Computed values

r2SCAN meta-GGA predicts that MgMo2O5 (Cmcm) has a Weiss constant θ of -6.0 K, an energy width of the spin-wave spectrum of 142 meV and a spin-wave velocity along the slowest direction of 2.7 km/s.
r2SCAN meta-GGA gives LaScMg2 (P4/mmm) a Weiss constant θ of 12 K.
r2SCAN meta-GGA gives YTa2Fe2 (I4/mmm) (remark: The state that began with all its spins parallel has lost its moments, and lies 21 meV per spin above this order in r2SCAN, which is far less than parallel spins do in the model. So its spins don't follow the model, and none of these values can be relied on) a Weiss constant θ of -597 K.
r2SCAN meta-GGA predicts that ZrTiSi (P4/nmm) has a Weiss constant θ of 213 K.
r2SCAN+rVV10 gives Mn2SnS6 (C2/m) a Weiss constant θ of 229 K and a spin-wave velocity along the slowest direction of 1.2 km/s.
r2SCAN meta-GGA predicts that Cu2Mn3O8 (C2/m) has a Weiss constant θ of -113 K.
r2SCAN meta-GGA gives Ti12In3Ga (P4/mmm) a Weiss constant θ of 594 K.
r2SCAN meta-GGA predicts that AgNiF2 (R-3m) has a Weiss constant θ of 56 K.